First-principles data

1. wet-etch step in which H2SO4 in water breaks the Mo-O bond of the MoO3 cluster model MoO2(OH)-OMoO2OH, 3 further explicit waters, etchant at 1 mol/L, its parts already together, a path on which the metal first binds the new group: LC-ωPBE-D3(BJ)/SMD//B3LYP-D4 (remark: this method missed its lab check; includes the metal's uptake of water; the metal may hold too few waters; forms with a further bridge, which can be much lower, were left out) Gibbs free energy of the product complex relative to the separated reactants at 25 °C 15.8 kJ/mol